First-principles data

MoMnP (P-62m) / DFT (r2SCAN) / density: 7.88 g/cm³ / cohesive energy: 4.57 eV/atom / states at Fermi level: 0.447 per eV per atom
Fe2Ge3As3 (C2) / DFT (r2SCAN) / density: 5.48 g/cm³ / energy above competing phases: 198 meV/atom / cohesive energy: 3.58 eV/atom
LiLuS2 (R-3m) / DFT (PBE) / density: 5.22 g/cm³ / energy above competing phases: -61 meV/atom / cohesive energy: 4.81 eV/atom
CuMn2Se4 (Fd-3m) / DFT (r2SCAN) / density: 5.69 g/cm³ / energy above competing phases: -38 meV/atom / cohesive energy: 3.57 eV/atom / states at Fermi level: 0.41 per eV per atom
GaAsTe (Pmc21) / rev-vdW-DF2 / density: 5.11 g/cm³ / energy above competing phases: 35 meV/atom
TlBiSe2 (R-3m) / r2SCAN+rVV10 / density: 7.91 g/cm³ / energy above competing phases: 85 meV/atom / cohesive energy: 3.00 eV/atom
Y2Fe3Co (P63/mmc) / DFT (PBEsol) / density: 7.37 g/cm³ / states at Fermi level: 0.80 per eV per atom
K2FeP2 (Ibam) / DFT (r2SCAN) / density: 2.47 g/cm³ / energy above competing phases: 54 meV/atom / cohesive energy: 3.07 eV/atom / states at Fermi level: 0.27 per eV per atom
Cs3PaO4 (Pmm2) / DFT (r2SCAN) / density: 5.92 g/cm³ / cohesive energy: 5.02 eV/atom
orthorhombic Sb2O3 (Pccn), spin-paired calculation / r2SCAN+rVV10 / density: 5.94 g/cm³ / cohesive energy: 4.28 eV/atom [measured: Sb2O3 (phase not stated): cohesive energy = 4.14 eV per atom (heats of formation); Sb2O3 (valentinite, Pccn): density = 5.7 g/cm³]
Cr3B2O8 (R-3m) / DFT (PBE) / density: 4.67 g/cm³ / energy above competing phases: 163 meV/atom / cohesive energy: 5.78 eV/atom / states at Fermi level: 0.41 per eV per atom
CsH2PO4 (P21) / DFT (r2SCAN) / density: 3.25 g/cm³ / energy above competing phases: -16 meV/atom / cohesive energy: 4.48 eV/atom [measured: CsH2PO4 (P21/m): density = 3.304 g/cm³ (298 K)]
Ag6Al2Si2O9 (P1) / DFT (r2SCAN) / density: 5.60 g/cm³ / cohesive energy: 4.97 eV/atom
LiNbO3-type FeGaO3 / DFT (r2SCAN) / density: 5.85 g/cm³ / energy above competing phases: 41 meV/atom / cohesive energy: 5.05 eV/atom [measured: FeGaO3 (Pna21): density = 5.33 g/cm³]
Cs2Hg3S4 (Ibam) / DFT (PBE) / density: 5.85 g/cm³ / energy above competing phases: -20 meV/atom / cohesive energy: 2.17 eV/atom
YPd5Al2 (I4/mmm) / DFT (r2SCAN) / density: 8.92 g/cm³ / energy above competing phases: -53 meV/atom / cohesive energy: 4.93 eV/atom / states at Fermi level: 0.24 per eV per atom
LuCuTe2 (P63mc) / DFT (r2SCAN) / density: 7.48 g/cm³ / cohesive energy: 4.15 eV/atom
Ba2CdWO6 (I4/m) / DFT (PBEsol) / density: 7.72 g/cm³
Ra2PaSbO6 (R-3) / DFT (r2SCAN) / density: 8.52 g/cm³ / energy above competing phases: 120 meV/atom / cohesive energy: 5.76 eV/atom
NaBaAs (P-62m) / r2SCAN+rVV10 / density: 4.37 g/cm³ / energy above competing phases: -77 meV/atom / cohesive energy: 3.22 eV/atom
Sc2RuSi (Fm-3m) / DFT (PBE) / density: 5.34 g/cm³ / energy above competing phases: 145 meV/atom / cohesive energy: 5.48 eV/atom / states at Fermi level: 0.48 per eV per atom
YRh2Ge2 (I4/mmm) / DFT (r2SCAN) / density: 8.40 g/cm³ / energy above competing phases: -41 meV/atom / cohesive energy: 5.51 eV/atom / states at Fermi level: 0.48 per eV per atom
Rh2BeAl (P4/mmm) / DFT (r2SCAN) / density: 8.45 g/cm³ / energy above competing phases: -12 meV/atom / cohesive energy: 5.50 eV/atom / states at Fermi level: 0.22 per eV per atom
PdCrCl6 (C2) / r2SCAN+U / density: 3.20 g/cm³ / energy above competing phases: 18 meV/atom
Cu2Fe2SeS3 (C2) / r2SCAN+rVV10 / density: 4.65 g/cm³ / energy above competing phases: 8 meV/atom / cohesive energy: 4.24 eV/atom
TiBe5 (P6/mmm) / DFT (r2SCAN) / density: 2.73 g/cm³ / states at Fermi level: 0.32 per eV per atom
MnSiP2 (I-42d) / r2SCAN+rVV10 / density: 3.10 g/cm³ / energy above competing phases: 2 meV/atom / cohesive energy: 4.22 eV/atom
HgAuI3 (Cc) / r2SCAN+rVV10 / density: 7.01 g/cm³ / energy above competing phases: 45 meV/atom / cohesive energy: 1.95 eV/atom
La2GaGe2 (Immm) / DFT (r2SCAN) / density: 6.61 g/cm³ / energy above competing phases: 108 meV/atom / cohesive energy: 4.47 eV/atom / states at Fermi level: 0.61 per eV per atom
Na2RuTaO6 (P21/c) / r2SCAN+rVV10 / density: 6.32 g/cm³ / energy above competing phases: 9 meV/atom / cohesive energy: 5.61 eV/atom
HfTa4C5 (P63/mmc) / DFT (r2SCAN) / density: 13.94 g/cm³ / energy above competing phases: 23 meV/atom / cohesive energy: 8.39 eV/atom / states at Fermi level: 0.22 per eV per atom
Mo2Ru6H3 (P-3m1) / DFT (PBE) / density: 11.13 g/cm³ / energy above competing phases: -28 meV/atom / cohesive energy: 5.52 eV/atom / states at Fermi level: 0.41 per eV per atom